Simulation summary

| Formula | Symmetry | Case | Functional | Calculated smallest direct gap [eV] | experiment |
|---|---|---|---|---|---|
| orthorhombic S3 Sc2 | No. 70 | [001] axis strained uniaxially by +0.8% | r2SCAN | 1.390 | unstrained S3 Sc2 (Fddd): band gap = 2.8 eV |
| hexagonal Na1 Sc1 Se2 | No. 194 | - | r2SCAN | 2.312 | - |